transition-state theory on r2SCAN+rVV10 run on methylated a-SiO₂ representing SiOCH, with surface densities of 2.8 nm⁻² for Si-CH₃ and 1.4 nm⁻² for OH, (ethylcyclopentadienyl)(pyrrolyl)ruthenium adsorbed on a full inhibitor layer of bis(dimethylamino)dimethylsilane (bound by SiMe2(NMe2)2 + H* → SiC4H12N* + C2H7N; 0.7 per nm²), 1.45 nm² cell (remark: not checked against measurements; one patch of a glass that a learned potential made; the slab may have a lower form; with estimated vibrations) finished: Arrhenius activation energy of molecular desorption (250 °C) = 0.58 eV, log10 of the prefactor of molecular desorption in s⁻¹ (250 °C) = 18.0, log10 of the rate constant of molecular desorption in s⁻¹ (150 °C) = 11.0, log10 of the rate constant of molecular desorption in s⁻¹ (250 °C) = 12.3
transition-state theory on r2SCAN+rVV10 run on a-Si₃N₄ with 4.3 NH₂/nm² and 4.3 NH/nm², butanoic acid adsorbed, 1.16 nm² cell (remark: not checked against measurements; one patch of a glass that a learned potential made; the slab has a lower form) finished: Arrhenius activation energy of molecular desorption (250 °C) = 1.06 eV, log10 of the prefactor of molecular desorption in s⁻¹ (250 °C) = 18.2, log10 of the rate constant of molecular desorption in s⁻¹ (150 °C) = 5.6, log10 of the rate constant of molecular desorption in s⁻¹ (250 °C) = 8.0, log10 of the rate constant of molecular desorption in s⁻¹ (350 °C) = 9.6, log10 of the rate constant of molecular desorption in s⁻¹ (450 °C) = 10.8
transition-state theory on r2SCAN+rVV10 run on bare Ru(0001), bis(ethylcyclopentadienyl)ruthenium adsorbed on a full inhibitor layer of iodoethane (bound by EtI → C2H4* + I* + ½ H2; 2.5 per nm²), 1.57 nm² cell (remark: not checked against measurements; with estimated vibrations) finished: Arrhenius activation energy of molecular desorption (250 °C) = 0.87 eV, log10 of the prefactor of molecular desorption in s⁻¹ (250 °C) = 18.2, log10 of the rate constant of molecular desorption in s⁻¹ (150 °C) = 7.9, log10 of the rate constant of molecular desorption in s⁻¹ (250 °C) = 9.9, log10 of the rate constant of molecular desorption in s⁻¹ (350 °C) = 11.2
transition-state theory on r2SCAN+rVV10 run on bare (110) face of tungsten, MoCl5 adsorbed on a full inhibitor layer of trimethoxy(propyl)silane (bound by Si(nPr)(OMe)3 → SiC5H13O2* + CH2O* + ½ H2; 2.0 per nm²), less one molecule per cell,, 1.48 nm² cell (remark: not checked against measurements; the reference layer relaxed to a lower form; with estimated vibrations) finished: Arrhenius activation energy of molecular desorption (400 °C) = 6.71 eV, log10 of the prefactor of molecular desorption in s⁻¹ (400 °C) = 18.7, log10 of the rate constant of molecular desorption in s⁻¹ (250 °C) = -46.0, log10 of the rate constant of molecular desorption in s⁻¹ (400 °C) = -31.6, log10 of the rate constant of molecular desorption in s⁻¹ (550 °C) = -22.4
transition-state theory on HSE06-D3(BJ)//r2SCAN+rVV10 run on amorphous Al2O3 with 7.2 OH per nm², (cyclopentadienyl)indium adsorbed, 1.11 nm² cell (remark: not checked against measurements; one patch of a glass that a learned potential made; the adsorbed molecule has a nearly broken bond; the slab has a lower form) finished: Arrhenius activation energy of molecular desorption (250 °C) = 0.88 eV, log10 of the rate constant of molecular desorption in s⁻¹ (150 °C) = 6.2, log10 of the rate constant of molecular desorption in s⁻¹ (250 °C) = 8.2, log10 of the rate constant of molecular desorption in s⁻¹ (350 °C) = 9.6, log10 of the rate constant of molecular desorption in s⁻¹ (450 °C) = 10.5